Calculated properties

pristine (-111) facet of m-ZrO2, surface Zr atom (bonded to 6 O, and to F of the adsorbate; 0.9 Å below the adsorbate-free surface's top heavy atom; one of 3 alike) beside reacted WF6 (split into F5W (on O and Zr) and F (on Zr)), surface coverage 0.75 nm⁻² | r²SCAN on r²SCAN+rVV10 geometries (remark: other products may be lower) | Bader charge of Zr (ground state): 2.67 e | Bader charge of Zr (with the core hole, counting its charge): 2.73 e | range of the initial-state Zr 3d5/2 shifts over the like atoms (highest less lowest): 0.23 eV